{"formula": "intermediate of the gas-phase ligand exchange MoCp2Cl2 + AlCl3 → MoCpCl3 + AlCpCl2", "case": "singlet, with both the reactant and the product bonds", "xc": "ωB97X-D3(BJ)", "remark": "spin-contaminated", "length of the Mo–C bond that is cleaved in the reaction [Å]": 2.38, "MBO of the Mo–C bond that breaks in the reaction": 0.77, "length of the Al–Cl bond that is cleaved in the reaction [Å]": 2.19, "MBO of the Al–Cl bond that breaks in the reaction": 0.82, "r(Mo–Cl) for the bond made in the reaction [Å]": 2.51, "MBO(Mo–Cl) for the bond formed during the reaction": 0.60}
{"formula": "transition state of the gas-phase protolysis Mo(CH2CHCH2)Cp(CO)2 + HBr → MoCpBr(CO)2 + CH3CHCH2", "case": "on the S = 0 spin surface", "xc": "ωB97X-D3(BJ)", "length of the Mo-C bond being cleaved [Å]": 2.17, "Mo-C Mayer bond order (breaking bond)": 1.79, "length of the H-Br bond being cleaved [Å]": 1.89, "H-Br Mayer bond order (breaking bond)": 0.45, "length of the forming Mo–Br bond [Å]": 3.76, "Mayer bond index for the forming Mo-Br bond": 0.12}
{"formula": "gas-phase ligand exchange Mo(CH2CHCH2)Cp(CO)2 + AlI3 → MoCpI(CO)2 + Al(CH2CHCH2)I2", "xc": "ωB97X-D3(BJ)", "bond length r(Mo–C) (reactant 1, reacting bond) [Å]": 2.20, "Mo–C Mayer bond order in the first reactant (reacting bond)": 1.98, "Hirshfeld stockholder charge of the first reactant's molybdenum atom [e]": 0.38, "length of the aluminum–iodine bond that reacts in the second reactant [Å]": 2.43, "Al–I Mayer bond order in the second reactant (reacting bond)": 1.29, "q_Hirshfeld(Al) in reactant 2 [e]": 0.35}